Computed values

With r2SCAN+D4, we obtain for ordered Al₀.₈Ga₀.₂N (Immm) (-3.6% biaxial strain in the (001) plane) a theoretical band-gap energy of 3.83 eV.
With PBEsol0, we obtain for hafnium disulfide (Pca2₁) a volume per atom of 19.2 A^3/atom.
With hybrid DFT (HSE06), we obtain for RbFeIrAs₂ (I4̄m2) (remark: doubtful) a volume per atom of 22.4 A^3/atom.
Calculations on MgSc₂Ag (Fm3̄m) with OFR2 yield a heat of formation of -0.12 eV per atom.
Calculations on B₂NP (Pmn2₁) with PET-OMAD-S (machine-learned potential) yield a heat of formation of -0.43 eV per atom.
Calculations on ferrous pyrophosphate (C2/m) with PBEsol+SOC yield a largest local magnetic moment (spin contribution) of 3.599 μB and a maximum on-site orbital magnetic moment (absolute value) of 0.034 μB.
Calculations on B2Cl3I3 (Pm) (at 4.5 GPa) with GW (G0W0 from HSE06) yield a theoretical band-gap energy of 4.66 eV.
Calculations on Al₂SSe₂ (Cm) with DFT-PBEsol yield a lowest zone-center optical phonon frequency (negative if imaginary) of 51.00 cm-1.
Calculations on MgZr₃N (Pmmm) (-3.6% biaxial strain in the (100) plane, other dimensions held) with DFT-PBEsol (remark: without LO-TO splitting) yield a highest phonon wavenumber at q = 0 (without LO–TO splitting) of 682 cm-1.
With hybrid DFT (HSE06), we obtain for Sn₂HgO₂Cl₂ (C2/m) a theoretical minimum direct band gap of 2.886 eV.
Calculations on AgHg₂GaS₄ (I4̄2m) with DFT (LDA) yield a C44 of 25.79 GPa, a highest phonon frequency at q = 0 for the cell used in the calculation of 339.6 cm-1, a polycrystalline Poisson's ratio ν (Hill average) of 0.379, a longitudinal wave velocity of the polycrystalline aggregate of 3.848 km/s, a transverse elastic wave velocity in the polycrystal of 1.701 km/s and a Debye temperature from elastic wave velocities of 202.3 K.
With WC, we obtain for Ti₂CGe MAX phase (P6₃/mmc) a volume per atom of 13.0 A^3/atom.